Calculated properties

formula; functional; remark; result
amorphous tin zinc oxide (Sn:Zn = 1:2 in atomic ratio) with interstitial hydrogen; HSE06; "a learned potential made the glass; not checked against measurements; the RPA puts such levels lower in energy"; sample-to-sample standard deviation of the transition level ε(+1/-1) between the lowest-energy sites of the respective charge states, with only the hydride counted at q = -1 0.09 eV
H_i in a-SnO2; r2SCAN; "a learned potential made the glass; not checked against measurements; the RPA puts such levels lower in energy; some of its traps are shallow in r2SCAN, and may ionise in a larger cell"; standard deviation over samples of the +1/-1 occupancy level, each charge at its most stable site 0.08 eV